Simulation summary

crystal  symmetry  method  ⟨V_Bader⟩(Na) [Å³]  ⟨V_Bader⟩(Sn) [Å³]  ⟨V_Bader⟩(I) [Å³]
Na₂Sn₃I₈  C2/m, No. 12  r2SCAN+rVV10  10.2  25.3  51.8